First-principles data

LDA+U predicts that a neutral Ti interstitial in hexagonal BaTiO₃ (30-atom simulation cell) (remark: doubtful) has a net μ_spin per cell of 1.983 μ_B and a maximum local spin moment of 1.406 μ_B.

DFT (r2SCAN) gives an Al substitutional on Si in YScSi₂O₇ (space group C2) (1 out of 6) a net μ_spin per cell of 1 μ_B and a maximum local spin moment of 0.543 μ_B.

DFT (PBEsol) predicts that a Si substitutional on Al (site 6 of 7) in Al₇As₄Sb₃ (space group R3m) (1 out of 21) (remark: doubtful) has a net μ_spin per cell of 0.375 μ_B and a maximum local spin moment of 0.048 μ_B.

TPSS gives an O substitutional on N (next to 3 Zr) in Zr₃Si₃N₈ (space group R3) (1 out of 16) (remark: doubtful: the moment doesn't fit the electron count, so bands are partly filled on this k-mesh) a net μ_spin per cell of 0.852 μ_B and a maximum local spin moment of 0.041 μ_B.

DFT (PBEsol) gives P substituting for C in 3C-SiC (space group F-43m) (1 in 16) (remark: doubtful) a net μ_spin per cell of 0.319 μ_B and a maximum local spin moment of 0.002 μ_B.

DFT (PBEsol) gives a Sn substitutional on Al in corundum (Al₂O₃) (1 out of 16) a net μ_spin per cell of 0.933 μ_B and a maximum local spin moment of 0.261 μ_B.

PBE+D4 predicts that a neutral missing Cd atom (site 5 of 5) in ordered CdS₀.₆Se₀.₄ (space group R3m) (30-atom simulation cell) (remark: doubtful) has a net μ_spin per cell of 0.446 μ_B and a maximum local spin moment of 0.125 μ_B.

DFT (PBEsol) gives Pb substituting for In in In2GaAlO6 (space group P-6m2) (1 in 8) (remark: doubtful) a net μ_spin per cell of 0.125 μ_B and a maximum local spin moment of 0.021 μ_B.

optB88-vdW predicts that a Te substitutional on Br in rock salt NaBr (space group Fm-3m) (1 out of 16) has a net μ_spin per cell of 1 μ_B and a maximum local spin moment of 0.721 μ_B.

DFT (PBEsol) gives a neutral missing Nb atom in Li₂SbNbO₆ (space group R3) (40-atom simulation cell) a net μ_spin per cell of 5.001 μ_B and a maximum local spin moment of 0.546 μ_B.

DFT (PBE) gives N substituting for O (4-fold site) in InAl3O6 (space group R3) (8.33% N) a net μ_spin per cell of 1 μ_B and a maximum local spin moment of 0.565 μ_B.

DFT-LDA predicts that a neutral missing Rb atom in cubic RbCdF₃ (40-atom simulation cell) (remark: doubtful) has a net μ_spin per cell of 0.001 μ_B and a maximum local spin moment of 0.000 μ_B.

DFT (PBE) gives a neutral Bi vacancy (site 1 of 2) in ScBi2FeO6 (space group R3) (30-atom cell) a net μ_spin per cell of 11.99 μ_B and a maximum local spin moment of 3.893 μ_B.

PBE+D3(BJ) predicts that a neutral Mo interstitial in ordered W₀.₅Mo₀.₅S₂ (space group P-6m2) (24-atom simulation cell) (remark: doubtful: the moment doesn't fit the electron count, so bands are partly filled on this k-mesh) has a net μ_spin per cell of 0.520 μ_B and a maximum local spin moment of 0.188 μ_B.

DFT (PBEsol) gives a neutral La interstitial in hexagonal La2O3 (space group P-3m1) (30-atom cell) (remark: doubtful: the moment doesn't fit the electron count, so bands are partly filled on this k-mesh) a net μ_spin per cell of 0.625 μ_B and a maximum local spin moment of 0.051 μ_B.

revPBE gives As substituting for S in HfSnSSe3 (space group P3m1) (1 in 4) (remark: doubtful: the moment doesn't fit the electron count, so bands are partly filled on this k-mesh) a net μ_spin per cell of 0.886 μ_B and a maximum local spin moment of 0.114 μ_B.

DFT (r2SCAN) predicts that a Hf substitutional on Y (site 3 of 3) in Y₃ScO₆ (space group R3) (1 out of 9) has a net μ_spin per cell of 1 μ_B and a maximum local spin moment of 0.191 μ_B.

PW91 gives a neutral missing Ga atom (next to 3 As and 1 P) in CuPt-ordered GaP₀.₅As₀.₅ (28-atom simulation cell) (remark: doubtful: the moment doesn't fit the electron count, so bands are partly filled on this k-mesh) a net μ_spin per cell of 0.692 μ_B and a maximum local spin moment of 0.266 μ_B.

PW91 predicts that Ge substituting for Al in AlN (space group F-43m) (3.7% Ge) (remark: doubtful) has a net μ_spin per cell of 0.001 μ_B and a maximum local spin moment of 0.000 μ_B.

DFT (PBEsol) gives a Re substitutional on Ru in RuAsP (space group Pmn2₁) (1 out of 8) (remark: doubtful: the moment doesn't fit the electron count, so bands are partly filled on this k-mesh) a net μ_spin per cell of 0.590 μ_B and a maximum local spin moment of 0.221 μ_B.

DFT (PBE) gives Li substituting for Ni (site 1 of 2) in Ni2ZrTiO6 (space group R3) (1 in 8) (remark: doubtful) a net μ_spin per cell of 13 μ_B.

DFT-LDA gives a N substitutional on C in ordered Sn₀.₂₅Si₀.₇₅C (space group P-43m) (1 out of 16) (remark: doubtful) a net μ_spin per cell of 0.006 μ_B and a maximum local spin moment of 0.000 μ_B.

PBE+D3(BJ) gives a neutral missing Cd atom in CdCl2-type CdBr₂ (36-atom simulation cell) a net μ_spin per cell of 1.999 μ_B and a maximum local spin moment of 0.178 μ_B.

rev-vdW-DF2 predicts that a neutral Mo antisite on the Te site (site 3 of 4) in ordered W₀.₂₅Mo₀.₇₅Te₂ (space group Pmm2) (24-atom simulation cell) has a net μ_spin per cell of 0.003 μ_B and a maximum local spin moment of 0.001 μ_B.

DFT (r2SCAN) predicts that a neutral missing O atom (site 2 of 2) in SrMn₂O₄ (space group C2/c) (28-atom simulation cell) has a net μ_spin per cell of 0.000 μ_B and a maximum local spin moment of 3.477 μ_B.

r²SCAN+D3(BJ) gives a neutral missing Al atom (site 2 of 4) in GaAl₂N₃ (space group P3m1) (48-atom simulation cell) a net μ_spin per cell of 3 μ_B and a maximum local spin moment of 0.514 μ_B.

DFT (r2SCAN) predicts that a neutral missing Ga atom (site 1 of 4) in InGa₂As₃ (space group P3m1) (36-atom simulation cell) (remark: doubtful: the moment doesn't fit the electron count, so bands are partly filled on this k-mesh) has a net μ_spin per cell of 2.198 μ_B and a maximum local spin moment of 0.287 μ_B.

WC predicts that In substituting for Mn (site 3 of 3) in Cd2Mn3Te5 (space group Cm) (1 in 9) (remark: not the ground state) has a net μ_spin per cell of 39.1 μ_B and a maximum local spin moment of 4.721 μ_B.

DFT (PBEsol) gives As substituting for Se in a sheet of In2SeS (1 in 8) a net μ_spin per cell of 1 μ_B and a maximum local spin moment of 0.213 μ_B.

PBE+D3(BJ) gives a Mn substitutional on Li in LiInO₂ (space group P4/nmm) (+1.5% biaxial strain in the (001) plane (indexed on the ordered cell), 12.5% Mn doping) (remark: doubtful: the moment doesn't fit the electron count, so bands are partly filled on this k-mesh) a net μ_spin per cell of 4.83 μ_B and a maximum local spin moment of 4.092 μ_B.

rVV10 gives a neutral Cl interstitial in CdI2-type MgCl₂ (72-atom supercell at +1% (0001) epitaxial strain) a net μ_spin per cell of 1 μ_B and a maximum local spin moment of 0.484 μ_B.

DFT (PBE) gives a neutral missing O atom (site 3 of 4) in Fe₂TeSO₈F₂ (space group C2) (28-atom simulation cell) a net μ_spin per cell of 0.000 μ_B and a maximum local spin moment of 4.099 μ_B.